First-principles data

La4MnOSe6 in P63mc, Sr substituting for La (site 1 of 2), 1 in 8 / r2SCAN / computed largest Eg near the Fermi energy: 1.430 eV
Al4InPSb4 in I-4 / WC / electron effective mass: 0.30 mₑ
ZnAuPd2 in P4/mmm, neutral Pd antisite on the Zn site, 32-atom supercell, referenced to the pure elements / r2SCAN / formation energy: 1.33 eV
Ta3W in P4/mmm, Hf substituting for W, 1 in 8 / PET-OMat-S (machine-learned potential) / substitution energy E_sub: 0.51 eV
Ca2Mg4Zn in R-3m, (0001) surface, 22.2 Å film / PBEsol / surface energy σ: 0.66 J m-2
Al9Y2Ca in R-3m, Sr substituting for Y, 1-in-8 replacement / HSE06 / D(E) averaged from about 0.4 eV below to about 0.4 eV above EF: 0.372 states/eV per atom
Na2TlInS4 in P2/m, As substituting for S (next to 2 In, 3 Na and 1 Tl), 1 in 16 / r2SCAN+D3(BJ)+SOC / computed largest Eg near the Fermi energy: 0.740 eV / computed gap between the highest occupied and lowest unoccupied levels: 0.000 eV
Ir4Cu3CaO12 in Im-3, Ni substituting for Cu, 1-in-6 replacement / r2SCAN+rVV10 / D(E) averaged from about 0.4 eV below to about 0.4 eV above EF: 0.650 states/eV per atom
4H-Ag in P63/mmc, Mo substituting for Ag (site 1 of 2), 1 in 36 / GAM (remark: doubtful) / M_tot per cell: 0.002 μB / largest atomic spin magnetic moment: 0.001 μB
PdRh4Ti5 in P4/mmm / LDA (remark: doubtful: it includes the strain energy of another functional's geometry) / E_f: -0.71 eV atom⁻¹
SnCuTi2 in P4/mmm, Pt substituting for Cu, 1-in-8 replacement / PBEsol / substitution energy E_sub: -1.44 eV
MgCa4S5 in Immm / r2SCAN (remark: doubtful) / electron effective mass: 0.43 mₑ